Simulation summary

- PbSn₂Fe₃ (P6̄m2): r²SCAN frequency of the lowest Γ-point optical mode (negative values denote imaginary frequencies) 81.01 cm-1